Calculated properties

When cleavage of SiI3CH2CHCH2* into CH2CHCH2* and SiI3* on δ-Ni2Si(100) terminated by Ni (axis convention b < a < c) is calculated with harmonic transition-state theory on optB88-vdW//rev-vdW-DF2 (remark: the same calculation in rev-vdW-DF2 missed its lab check on barriers; only an estimate, as no saddle converged), the log₁₀ of the forward rate constant kf (s⁻¹) at 200 °C is 8.7, the log₁₀ of the forward rate constant kf (s⁻¹) at 300 °C is 9.6, the log₁₀ of the forward rate constant kf (s⁻¹) at 400 °C is 10.2, the lg(k_rev/s⁻¹) at 300 °C, site-normalised, unit coverages is -1.0 and the reactive sticking coefficient at 300 °C (log10) is 0.0.

We ran ωB97M-V//ωB97X-D3(BJ) on the gas-phase dissociation Zr(OtBu) → Zr + OtBu (remark: not checked against measurements; an atom's spin-orbit lowering may be too small) and found that its bond cleavage energy at 0 K is 4.88 eV.

We ran r2SCAN on HSE06 geometries on an As atom occupying an O lattice site in baddeleyite (ZrO2) (charge +2, spin 1/2, on the O site with 3 Zr at a mean 2.09 Å, about C1 symmetry, nucleus: O with 3 Zr at 2.10 to 2.23 Å and 1 As at 2.28 Å, 2.28 Å from the atom with the most spin) (remark: this charge is never the stable one; in a test radical the isotropic part was over 25% off the all-electron value) and found that its a_iso(¹⁷O) is -23.3 MHz and its electron–nuclear dipolar coupling constant T for ¹⁷O (A∥ = A_iso + 2T) is -9.38 MHz.

When the transition state of the gas-phase ligand exchange Ru(dmpd)2 + AlH3 → RuH(dmpd) + AlH2(dmpd) (singlet path, step 1 of 2; dmpd: 2,4-dimethylpentadienyl) is calculated with ωB97X-D3(BJ), the separation of the aluminum and carbon atoms between which the reaction forms a bond is 2.11 Å and the Al–C Mayer BO (bond made in the reaction) is 0.67.